Computed values

Pr2PdZnO6 [R-3] was studied in r2SCAN, where its formation energy from the elements equals -2.42 eV per atom. Within PBEsol+D3, BaAgBi [P63/mmc, hexagonal] (remark: doubtful: it includes the strain energy of another functional's geometry) is found to have a formation energy from the elements of -0.67 eV per atom. La2OsIrSi4 [Amm2, orthorhombic] was studied in PBEsol, where its formation energy from the elements equals -0.85 eV per atom. Zr4N3 [R-3m] was studied in PET-MAD-S 1.6 (machine-learned potential), where its formation energy from the elements equals -1.69 eV per atom.